formula  system  theory  isotropic ¹⁷O hyperfine coupling a [MHz]  axial ¹⁷O hyperfine coupling b (A∥ = a + 2b) [MHz]  quadrupole coupling eQVzz/h of ¹⁷O [MHz]  field-gradient asymmetry η  net spin on the atom (in its Voronoi cell) [electrons]  net s spin on the atom (in its PAW sphere) [electrons]
alpha-Al2O3  vacancy–calcium defect pair (V(Al)–Ca(Al)), charge -3, spin 1/2, about C1 symmetry, nucleus: O with 2 Al at 1.79 to 1.83 Å and 1 Ca at 2.07 Å, with the most spin  HSE06 hybrid DFT  -79.8  -106  -12.5  0.29  0.673  0.014